[HSE06] Mg3MnSn2Br18 (P-1): net moment = 0.12 μB per atom